{"compound": "V_O–F complex near the interface of SiO2 with Si(001), model 2", "system": "depth in Si = 0.8 Å, relative to interface 1", "method": "r²SCAN", "remark": "one site in one model; a metastable level in HSE06; the passivant doesn't stay bonded at the defect; the same calculation in HSE06 missed its lab check", "thermodynamic charge-state transition energy (+1/0) from the top of the silicon valence band [eV]": 0.45, "thermodynamic charge-state transition energy (0/-1) from the top of the silicon valence band [eV]": 0.47}
{"compound": "interstitial Si near the interface of Si4O5N2 on Si(001)", "system": "4.4 Å into the amorphous Si4O5N2 from interface 1, bonded to 1 N + 1 O at charge +2, bonded to 1 H + 1 N + 1 O + 1 Si at charge 0", "method": "HSE", "remark": "one site in one model; one charge is only metastable; the defect moves or rebonds away from this site; this method missed its lab check", "thermodynamic charge-state transition energy (+2/0) from the top of the silicon valence band [eV]": -1.09, "distance of the (+2/0) trap level below E_C of Si [eV]": 2.22, "thermodynamic transition level ε(+2/0) relative to the valence band maximum of amorphous Si4O5N2 [eV]": 1.27, "thermodynamic transition level (+2/0), energy below the conduction band minimum of amorphous Si4O5N2 [eV]": 4.74, "thermodynamic charge-state transition energy (+1/0) from the top of the silicon valence band [eV]": -1.73, "distance of the (+1/0) trap level below E_C of Si [eV]": 2.86}